Calculated properties

DFT-HSE06 gives the hydrogen–oxygen-vacancy complex in the vicinity of the Ge(001)–GeO2 interface (0.4 Å into the amorphous GeO2 from interface 1) (remark: one site in one model; shallow levels aren't counted; the passivant doesn't stay bonded at the defect) a stable charge with the Fermi level at the VBM of Ge of 1 e and a stable charge with the Fermi level at the CBM of Ge of -1 e.